DFT results

| formula | space group | system | method | result |
|---|---|---|---|---|
| TiSiC2 | P63mc | +3% biaxial strain in the (0001) plane | PBEsol | a-axis lattice constant 3.264 Å; lattice constant c 10.46 Å; ρ 3.442 g/cc; average nearest-neighbor distance ⟨d_NN⟩ 1.946 Å; shortest C nearest-neighbour distance 1.901 Å; longest center-to-vertex distance in the C coordination polyhedron 2.051 Å |
| WTiO4 | Cmmm | +2% biaxial strain in the (010) plane | r2SCAN | a-axis lattice constant 6.753 Å; lattice parameter b 6.793 Å; lattice constant c 2.912 Å; ρ 7.353 g/cc; average nearest-neighbor distance ⟨d_NN⟩ 1.991 Å; shortest O nearest-neighbour distance 1.987 Å |
| GeSb2Te4 | - | two-dimensional crystal | r2SCAN | a-axis lattice constant 4.243 Å; average nearest-neighbor distance ⟨d_NN⟩ 2.970 Å; out-of-plane distance between the outermost atoms 11.12 Å; shortest Te nearest-neighbour distance 2.817 Å; longest center-to-vertex distance in the Te coordination polyhedron 3.324 Å |
| Mg2Cr3AlO8 | C2/m | - | PBE+U | a-axis lattice constant 10.25 Å; lattice parameter b 5.968 Å; lattice constant c 5.924 Å; β (conventional cell) 125.2 deg |